Computed values

DFT-r2SCAN run on α-Al2O3, F-for-O substitution, q = -1, F displaced from the lattice site on relaxation, similar to a vacancy–interstitial complex finished: F–Al distance (4th nearest Al among the neighbors of F and of its original site) = 2.89 angstrom, F–Al stretching force constant for the 4th nearest Al among the neighbors of F and of its initial site = 0.9 eV/Å²